r²SCAN+rVV10 gives AgAu6Zn2Al in P21 a shear modulus of 23 GPa and a Young's modulus (Y) of 64 GPa. r2SCAN gives ThNiSn in F-43m a shear modulus of 53 GPa and a Young's modulus (Y) of 136 GPa. r2SCAN predicts that LaMnCo8Si4 in I4/mcm has a shear modulus of 73 GPa and a Young's modulus (Y) of 195 GPa. r2SCAN gives Be₃Rh₄Co₅ in P4/mmm a shear modulus of 108 GPa and a Young's modulus (Y) of 279 GPa. r2SCAN gives MoCrSc₂N₄ in P1 a shear modulus of 163 GPa and a Young's modulus (Y) of 398 GPa. PBEsol gives Pt₂CoMg in P4/mmm a shear modulus of 89 GPa and a Young's modulus (Y) of 229 GPa. r²SCAN+U predicts that Ti₂MgO₄ in Imm2 has a shear modulus of 73 GPa and a Young's modulus (Y) of 182 GPa. r2SCAN predicts that VInO₄ in Pnc2 has a shear modulus of 53 GPa and a Young's modulus (Y) of 142 GPa.